* orthorhombic ZrHf3C4 [Cmmm], lattice parameters set to ZrTa3C4 values: r²SCAN DOS within ~0.2 eV of E_F 0.121 states/eV per atom
* TlSbCl6 [C2/m]: HSE computed band-gap energy 3.0 eV
* orthorhombic V3WSi2 [Fmm2]: GGA-PBEsol speed of sound (longitudinal, polycrystalline) 6.780 km/s, polycrystalline transverse sound velocity 3.734 km/s, Θ_D (elastic) 523.0 K
* tetragonal Y2PdAg [P4/mmm], under biaxial strain of -1% in the (110) plane: r2SCAN+SOC strain energy per atom 1.676 meV per atom, mean in-plane stress (negative in compression) -1.213 GPa